Simulation summary

When the nearest metal to an H on metal at interstitial H (charge -1) in a-In-Zn-O (cation ratio In:Zn = 1:2) is calculated with HSE06 ΔSCF on r2SCAN geometries (remark: not checked against measurements; a learned potential made the glass; some sites may ionize in a larger cell; some sites aren't minima in HSE06; some sites include a lasting rearrangement of the glass; most sites probably have a lower form), the 1σ spread of the Zn 2p core-level binding-energy shift over 24 sites where that atom is Zn is 0.23 eV.
When the nearest metal to an H on metal at an O vacancy holding one H (charge +1) in a-In-Zn-O (cation ratio In:Zn = 1:1) is calculated with LAK ΔSCF on r2SCAN geometries (remark: not checked against measurements; a learned potential made the glass; some sites aren't minima in HSE06; some sites include a lasting rearrangement of the glass), the 1σ spread of the Zn 2p core-level binding-energy shift over 14 sites where that atom is Zn is 0.22 eV.
When a metal with a share of the trapped electrons at an O vacancy holding one H (charge -1; with two electrons trapped on metals) in a-Ga-Zn-O (cation ratio Ga:Zn = 1:5) is calculated with r2SCAN ΔSCF (remark: not checked against measurements; a learned potential made the glass; some sites may ionize in a larger cell; some sites aren't minima in HSE06; most sites are probably less stable than at charge +1), the 1σ spread of the Zn 2p core-level binding-energy shift over 31 sites where that atom is Zn is 0.31 eV.
We ran LAK ΔSCF on r2SCAN geometries on the metal atom (of those within 4 Å) whose 1s level changes most at interstitial H (charge +1) in amorphous In-Ga-Zn-O (In:Ga:Zn = 2:1:1) (remark: not checked against measurements; a learned potential made the glass; some sites aren't minima in HSE06; some sites include a lasting rearrangement of the glass) and found that its 1σ spread of the Zn 2p core-level binding-energy shift over 7 sites where that atom is Zn is 0.23 eV.